| Formula | Symmetry | Method | Result |
|---|---|---|---|
| Ca-Ni-Pt-In compound Ca2NiPtIn4 | Amm2 | MACE-MPA-0 (machine-learned potential) | Hill shear modulus 28.73 GPa; Young's modulus E in the Hill approximation 73.44 GPa; Poisson's ratio (Voigt–Reuss–Hill average) 0.278; longitudinal sound speed in the polycrystalline material 3.580 km s⁻¹; polycrystalline transverse sound velocity 1.985 km s⁻¹; Debye temperature from elastic constants 232.9 K |
| Hf-Nb-Mo-In compound Hf6Nb2MoIn3 | Cmmm | PET-OMat-S (machine-learned potential) | Hill shear modulus 47.92 GPa; Young's modulus E in the Hill approximation 125.7 GPa; Poisson's ratio (Voigt–Reuss–Hill average) 0.311; longitudinal sound speed in the polycrystalline material 3.934 km s⁻¹; polycrystalline transverse sound velocity 2.061 km s⁻¹; Debye temperature from elastic constants 249.5 K |
| indium gallium aluminum nitride InGaAlN3 | P3m1 | PET-OMAD-S (machine-learned potential) | Hill shear modulus 78.10 GPa; Young's modulus E in the Hill approximation 202.1 GPa; c11 284.1 GPa; c12 106.2 GPa; c13 86.72 GPa; c33 343.6 GPa |
| SnCdLiNaTe4 | I-4 | PET-MAD-S 1.6+D3(BJ) (machine-learned potential) | Hill shear modulus 7.42 GPa; Young's modulus E in the Hill approximation 20.26 GPa; c11 35.53 GPa; c12 21.94 GPa; c13 22.73 GPa; c33 25.34 GPa |
| LaAgIn5 | P4/mmm | PET-OMAD-S (machine-learned potential) | Hill shear modulus 18.36 GPa; Young's modulus E in the Hill approximation 49.59 GPa; c11 82.82 GPa; c12 31.74 GPa; c13 47.92 GPa; c33 79.64 GPa |
| Ti-Cu-Al compound TiCuAl2 | P4/mmm | PET-OMat-S (machine-learned potential) | Hill shear modulus 70.62 GPa; Young's modulus E in the Hill approximation 175.6 GPa; c11 186.1 GPa; c12 71.13 GPa; c13 84.02 GPa; c33 174.9 GPa |
| Nb-Al compound Nb5Al | Cmmm | PET-OMat-S (machine-learned potential) | Hill shear modulus 46.55 GPa; Young's modulus E in the Hill approximation 127.1 GPa; Poisson's ratio (Voigt–Reuss–Hill average) 0.366; longitudinal sound speed in the polycrystalline material 5.380 km s⁻¹; polycrystalline transverse sound velocity 2.476 km s⁻¹; Debye temperature from elastic constants 317.4 K |
| Bi2Au3NaKCs | R3m | PET-OMAD-S (machine-learned potential) | Hill shear modulus 8.56 GPa; Young's modulus E in the Hill approximation 22.27 GPa; highest Γ-point phonon frequency of the simulation cell 166.9 cm^-1; excess enthalpy over a mechanical mixture of R-3m CsNa2Au3Bi2 and R-3m CsK2Au3Bi2 11.09 meV atom⁻¹; Poisson's ratio (Voigt–Reuss–Hill average) 0.300; longitudinal sound speed in the polycrystalline material 1.900 km s⁻¹ |
| barium nitride BaN2 | I4/mmm | PET-OMAD-S (machine-learned potential) | Hill shear modulus 20.97 GPa; Young's modulus E in the Hill approximation 56.71 GPa; c11 76.23 GPa; c12 68.12 GPa; c13 14.12 GPa; c33 255.6 GPa |
| Hg4Se3Te | Amm2 | DFT (PBEsol) | Hill shear modulus 13.74 GPa; Young's modulus E in the Hill approximation 37.67 GPa; highest Γ-point phonon frequency of the simulation cell 167.8 cm^-1; Poisson's ratio (Voigt–Reuss–Hill average) 0.371; longitudinal sound speed in the polycrystalline material 2.888 km s⁻¹; polycrystalline transverse sound velocity 1.310 km s⁻¹ |
| Ca5SrGe2O2 | I4/mmm | DFT (PBEsol) | Hill shear modulus 50.77 GPa; Young's modulus E in the Hill approximation 119.1 GPa; highest Γ-point phonon frequency of the simulation cell 399.0 cm^-1; Poisson's ratio (Voigt–Reuss–Hill average) 0.173; longitudinal sound speed in the polycrystalline material 5.928 km s⁻¹; polycrystalline transverse sound velocity 3.727 km s⁻¹ |
| Cd4Se3O | P-43m | PET-OMat-S (machine-learned potential) | Hill shear modulus 13.61 GPa; Young's modulus E in the Hill approximation 37.56 GPa; highest Γ-point phonon frequency of the simulation cell 323.4 cm^-1; excess enthalpy over a mechanical mixture of F-43m CdSe and F-43m CdO 62.21 meV atom⁻¹; Poisson's ratio (Voigt–Reuss–Hill average) 0.380; longitudinal sound speed in the polycrystalline material 3.547 km s⁻¹ |